Computed values

crystal & system & functional & remark & log10(r_net / s⁻¹) per site at 150 °C, competing reactions neglected & log10(r_net / s⁻¹) per site at 250 °C, competing reactions neglected & log10(r_net / s⁻¹) per site at 350 °C, competing reactions neglected \\
\hline
pristine (100) surface of TiN & reaction RuCp2 → C10H9Ru* + H* (by C-H scission, with the H going to the surface's N; RuCp2 = bis(cyclopentadienyl)ruthenium) at a full inhibitor layer of ethanol (bound by EtOH → C2H5O* + ½ H2; 6.7 per nm²), less one molecule per cell,, at a gas pressure of 10 Pa, in a 1.78 nm² simulation cell & transition-state theory on r2SCAN+rVV10 & not checked against measurements; a lower path may exist; its electronic state is in doubt; the product can fall back, so it assumes a further step that takes 1 s; with estimated vibrations & -29.3 & -26.0 & -23.8 \\